With RPBE//rev-vdW-DF2, we obtain for the reaction Ir(CH2CHCHCH2)(Cp)* → Ir(CH2CHCCH2)(Cp)* + H* on Ir(111) a TS energy vs. gas-phase reactant of 0.76 eV. With r2SCAN+rVV10, we obtain for a 3-atom Rh cluster on β-Si3N4(0001) with 6.0 Si-H and 6.0 NH per nm² (lowest form found, including any reaction with the surface) (remark: it reacts with the surface, and a lower structure may well be missing) a smallest Rh-Rh separation within the cluster of 2.55 Å, a nearest-neighbor distance to a surface H atom of 1.59 Å, an overall charge state of the cluster from Bader charge analysis of -1.06 e, a m$_s$ of the cluster (Hirshfeld, net) of 0.9 μ_B and a cluster–support adhesion energy, E$_{adh}$ (gas-phase cluster fixed in the adsorbed geometry as reference, positive for binding) of 6.95 eV. Calculations on an O atom (bonded to 3 In; 2.63 Å from the defect) at interstitial H (charge -1; as H on metal; nearest metals In at 1.8 Å, In at 2.1 Å, In at 2.8 Å, In at 2.8 Å and In at 2.8 Å) in amorphous In-Ga-Zn oxide (In:Ga:Zn = 10:1:1) with LAK on r2SCAN geometries (remark: such values missed their lab check; a learned potential made the glass; usually not the lowest form at this charge; the sign means little, as η is near 1) yield a ¹⁷O quadrupolar coupling constant C_Q of -4.28 MHz. With r2SCAN + dilute-defect thermodynamics, we obtain for intermetallic Re$_2$Al in I4/mmm (0.2 at.% excess Re) (remark: this method missed its lab check on diffusion in compounds; a lower path may exist) a Q$_{2V}$,eff (⟂ c, 300 °C), E$_f$,2V + E$_m$,2V of 7.19 eV, an in-plane (basal) effective diffusion activation energy for interstitial Al at 300 °C, sum of formation and migration energies of 8.63 eV and an in-plane (basal) effective diffusion activation energy for interstitial Re at 300 °C, sum of formation and migration energies of 8.66 eV.